Computed values

[r2SCAN+rVV10] BiZr2Sc (Cmcm, orthorhombic): elongation ratio of the Wulff shape = 1, flatness of the Wulff polyhedron = 1.5, surface area fraction of the dominant form on the equilibrium crystal shape = 38 %, weighted surface energy of the Wulff shape = 1.30 J m-2, E_form (5 nm NP) = -0.207 eV/atom, Wulff crystal sphericity = 0.90
[GGA-PBEsol] Cr3GeN (P-421m, tetragonal), neutral missing N atom: vacancy-induced Δμ_tot = -1.73 μB
[r2SCAN+U] Ti2FeO5 (C2/c, monoclinic): maximum atomic magnetic moment μ_max = 3.46 μB, volume magnetization μ0M = 0.00 T, FM stabilisation energy against the most favourable competing order = -10 meV per magnetic atom
[DD-r2SCANH with spin-orbit coupling] TlP5 (Pmc21, orthorhombic): lowest direct band-to-band transition energy minus band gap in DD-r2SCANH = 0.11 eV
[an optimally tuned hybrid with spin-orbit coupling] V2As4O15 (P21, monoclinic): theoretical Eg = 4.96 eV
[HSEsol] Cd8Hg3GeS12 (P1, triclinic): formation enthalpy = -0.55 eV/atom
[r²SCAN] AlMn8NbHf2 (P3m1, trigonal): average volume per atom = 15.2 Å³ per atom
[GGA-PBEsol] Ca16Zr15WO48 (P-1): average volume per atom = 12.7 Å³ per atom
[HSE] Sc2Li4O5 (Cmmm, orthorhombic): theoretical minimum direct band gap = 5.10 eV
[r2SCAN+rVV10, without spin-orbit coupling, over all directions] orthorhombic perovskite ZrSrO3 (Pnma, orthorhombic): conduction-band effective mass = 0.80 m_0
[r²SCAN] ordered Mg0.4Hg0.6Se (I-4m2, tetragonal), face: (0 0 1): area fraction of {001} facets in the Wulff shape = 43.5 %
[HSE] Al2MgO4 spinel (Fd-3m, cubic): theoretical minimum direct band gap = 7.22 eV
[r²SCAN] Ni7TaP2 (I4/mmm, tetragonal): incompressibility = 215 GPa
[r²SCAN] YFe4Si2 (Pnnm), (121) surface: work function = 4.09 eV
[r²SCAN] B2 InY: G = 23 GPa, elastic modulus = 62 GPa
[r²SCAN] Pd3IrLa2Ge4 (P-4m2, tetragonal): magnetization M = 0.00 μ_B/atom